| crystal | symmetry | method | index of refraction from the PBEsol high-frequency dielectric constant | energy of the lowest phonon connecting the band edges [meV] | observed |
|---|---|---|---|---|---|
| 3C-silicon carbide | - | DFT-PBEsol | 2.65 | 44.3 | refractive index = 2.6 (zincblende) |
| zinc-blende GeSi | F-43m | DFT-PBEsol | 4.13 | 12.1 | - |